(001) Ag2NiTi2 surface [No. 139] by r2SCAN meta-GGA → electron work function 3.68 eV
HfGa [Cmcm] by r2SCAN meta-GGA → D_calc 11.20 g/cm^3, formation energy ΔE_cp relative to the most competing phases -40 meV per atom, cohesive energy of the solid 5.24 eV per atom, electronic DOS g(E_F) 0.45 per eV per atom
FeVSi2O6 [C2/c] by r2SCAN+U → D_calc 4.02 g/cm^3, formation energy ΔE_cp relative to the most competing phases 36 meV per atom
Be2AuAlTe4 [I-42m], interstitial H by r2SCAN, against HSE06's band edges → donor energy level below the bottom of the conduction band 1.46 eV, acceptor level above the VBM 0.63 eV, energy separation between the deepest defect level and the nearest band edge 0.63 eV, formation energy of H_i⁺ at the VBM 1.19 eV
CuCrHfS4 [Imma], (110) surface, slab: large by the study of adsorption in HSE06+D4 (starting from r2SCAN's structures) → E_ads of CO (HSE06+D4) -0.85 eV
O20PtTi9 [No. 65] by r2SCAN meta-GGA → formation energy -3.04 eV per atom
LiNa2NbO12Si4 [No. 4] by HSE06 hybrid DFT → calculated band gap 6.01 eV
La2WReN6 [R-3] by r2SCAN meta-GGA → D_calc 9.74 g/cm^3, formation energy ΔE_cp relative to the most competing phases 15 meV per atom, electronic DOS g(E_F) 0.16 per eV per atom
CaN2Th [No. 141] by r2SCAN meta-GGA → formation energy -1.64 eV per atom
Ba9Ge4O [I4/m] by HSE06 hybrid DFT → calculated band gap 0.43 eV
As4CsMn2RbZn2 [No. 21] by r2SCAN meta-GGA → D_calc 4.94 g/cm^3, cohesive energy of the solid 2.78 eV per atom, electronic DOS g(E_F) 0.309 per eV per atom
(010) Mg2STe surface [No. 62] by r2SCAN meta-GGA → ionization potential 5.84 eV